DFT results

Crystal	Space group	Case	observed	Theory	Result
FePt2Ni	P4/mmm	+2% uniaxial strain along [001]	-	LDA	calculated band-gap energy 0.0 eV
C40 CrSi2	-	-1.2% uniaxial strain along [0001]	unstrained CrSi2 (C40, P6222): electron mass 7 m_e (density-of-states, approximate)	PBEsol	average electron effective mass 0.81 m_0
FeCoSn2	P2/m, #10	-	-	PBE	largest on-site spin moment 1.790 μB
hcp Y	P63/mmc	at 1.5 GPa	-	revPBE	average DOS within approximately ±0.2 eV of the Fermi level 1.912 states/eV per atom
Pb2CGe	R3m	-	-	SevenNet-l3i5 (machine-learned potential)	mean atomic volume 23 Å3/atom
Hf4ZrN5	I4/m	+1.6% biaxial strain in the (001) plane	-	r2SCAN	εzz (z normal to the (001) plane) -0.627 %
SiC	Pm, #6	-	-	SCAN	average DOS within approximately ±0.2 eV of the Fermi level 0.185 states/eV per atom
HfPdSi2	Pmma, #51	on the lattice of HfNiSi2	-	PBE	mean nearest-neighbour (NN) spacing 2.512 Å; average nearest-neighbor distance at the 6-coordinate Pd site 2.506 Å